KCl, K-site Rb, substituted fraction x = 1/16 / MACE-MPA-0 (machine-learned potential) / ΔE_sub 0.06 eV
ordered Zr0.2Ti0.8N(001) slab [#87], film 4.3 angstroms in thickness / PBE / work function φ 2.52 eV
lanthana [#191] / PBE0 / calculated largest gap near EF 3.677 eV / calculated electronic gap between occupied and empty levels 3.677 eV; vs measured: La2O3 (P-3m1): band gap 6.0 eV
RuNi7Si4(100) slab [#12], film 5.1 angstroms in thickness / PBE / work function φ 4.33 eV
ordered In0.6Al0.4P0.2As0.8(010) slab [#8], film 4.2 angstroms in thickness / HSE03 / calculated min. direct gap 2.357 eV
MnFe, (101)-oriented film, approx. thickness: 8 Å, orientation: {111} (parent cubic basis), substitution: Co for outermost Mn / PBEsol (remark: doubtful: the cells may be in different spin or electronic states, so their differences needn't come from the stated change) / net magnetic moment μ 0.74 Bohr magnetons per atom
SnGe2SeTe2(11-20) slab [#156], film 4.2 angstroms in thickness / PW91 / ionization energy 4.84 eV
La2YLuO6(11-20) slab [#156], film 7.6 angstroms in thickness / PBE / calculated band-gap energy 2.77 eV